Computed values

At the M06-SX level, PrSCl (P4/nmm) shows a computed band gap of 1.89 eV.
According to DFT-PBEsol, the gadolinium indium oxide GdInO$_3$ (P3m1) (periodic 1/1 multilayer) has a mean electron mass of 0.27 m_e.